| Formula | System | Functional | Remark | Interaction energy (0.3 Å apart) [eV] | Interaction energy (0.35 Å apart) [eV] | Interaction energy (0.4 Å apart) [eV] | Interaction energy (0.45 Å apart) [eV] | Interaction energy (0.5 Å apart) [eV] | Interaction energy (0.6 Å apart) [eV] |
|---|---|---|---|---|---|---|---|---|---|
| carbon–aluminum neutral-atom pair in isolation | lowest electronic state found, relative to the separate atoms | scalar-relativistic LDA | not checked against measurements | 861.8 | 604.3 | 430.5 | 311.5 | 229.1 | 130.3 |